Computed values

monoclinic SnGe₃C₂ in Cm, no. 8 (at a pressure of 8 GPa) was studied in HSE12s, where its calculated band-gap energy equals 0.00 eV.

Within PBEsol, trigonal Ti₂SnO₆ in P3̄1m, no. 162 is found to have a V/N of 10.7 Å3/atom.

tetragonal AgCdPO₄ in I4̄, no. 82 was studied in TASK, where its direction-averaged hole mass mh (harmonic mean) equals 3.620 m₀.

Within MACE-MPA-0 (machine-learned potential), AuAg4Sn in C2/m is found to have a formation energy from the elements of -0.05 eV/atom.

Within MACE-MPA-0 (machine-learned potential), PtCu2Ga in P4/mmm is found to have a second-order elastic constant C44 of 70.99 GPa, a Poisson's ratio (Hill) of 0.353, a longitudinal acoustic velocity (polycrystalline average) of 4.398 km s⁻¹, a polycrystalline shear wave velocity of 2.096 km s⁻¹ and an elastic Debye temperature θD of 294.6 K.

trigonal ZnIr₂Sn₂ in P3̄m1, no. 164 (using the MgIr₂Sn₂ cell parameters) was studied in r2SCAN, where its electron-phonon resistivity at 300 K equals 26.4 μΩ cm.

BaCu2Al3 in P6/mmm was studied in r2SCAN, where its formation energy from the elements equals -0.24 eV/atom.

Within PBEsol, orthorhombic Ag₂HgSnS₂Se₂ in Fmm2, no. 42 (-1.2% equibiaxial strain in (001)) is found to have a lowest optical-branch frequency at the BZ center (negative for an imaginary mode) of 19.30 cm^-1.

Within PBEsol, trigonal NbGaF₆ in P312, no. 149 (-0.8% equibiaxial strain in (0001)) is found to have a strain energy per atom of 0.048 meV/atom and a direction-averaged in-plane stress σip (positive for tension) of -0.057 GPa.

CuV2O6 in P-1 (+1% uniaxial strain along [001]) was studied in rev-vdW-DF2+U, where its magnetic moment equals 0.11 μB/atom.

tetragonal CaCu₂SiS₄ in I4̄2m, no. 121 was studied in r2SCAN, where its calculated band-gap energy equals 2.11 eV.

Within LDA, rhombohedral CuCrSe₂ (copper chromium diselenide) in R3m, no. 160 (at a pressure of 10 GPa) is found to have a magnetic moment of 0.73 μB/atom.

Within LDA, hexagonal Ti₂NbC₂Si in P6̄m2, no. 187 is found to have a formation energy from the elements of -0.82 eV/atom.

Al5N2As3 in R3m was studied in PET-MAD-S 1.6 (machine-learned potential), where its second-order elastic constant C44 equals 44.94 GPa, its Poisson's ratio (Hill) equals 0.288, its HV (empirical estimate) equals 6.946 GPa, its longitudinal acoustic velocity (polycrystalline average) equals 6.467 km s⁻¹, its polycrystalline shear wave velocity equals 3.527 km s⁻¹ and its elastic Debye temperature θD equals 451.9 K.

Within LDA, tetragonal Mg₂ScSn in P4/mmm, no. 123 (at a pressure of 4 GPa) is found to have an average DOS within approximately ±0.2 eV of the Fermi level of 0.354 states/eV per atom and a ⟨vF⟩ of 6.542 10⁵ m/s.

Within MACE-MPA-0 (machine-learned potential), orthorhombic InGa₃Sb₃As in Pmm2, no. 25 ([100] axis strained by +1.5%, remaining dimensions unchanged) is found to have a lowest optical-branch frequency at the BZ center (negative for an imaginary mode) of 45.41 cm^-1.